{"compound": "aluminum nitride (AlN)", "space_group": "P63mc", "system": "ordered alloy with Cd on 1 of 8 Al sites, wurtzite phase, neutral Al7CdN8 cell with P3m1 symmetry, under uniaxial tensile stress in the [0001] direction", "method": "HSE06 on r2SCAN geometries", "remark": "not checked against measurements; earlier instabilities weren't tested", "ideal tensile strength (estimated at r2SCAN's peak strain) [GPa]": 33.4}
{"compound": "silicon (Si)", "space_group": "Fd-3m", "system": "ordered alloy with In on 1 of 16 Si sites, neutral Si15In supercell, space group F-43m, uniaxial tension along [111], all other stress components relaxed", "method": "HSE06 on r2SCAN geometries", "remark": "not checked against measurements; a rough estimate, from a coarse k-mesh; earlier instabilities weren't tested", "ideal tensile strength (estimated at r2SCAN's peak strain) [GPa]": 19.5}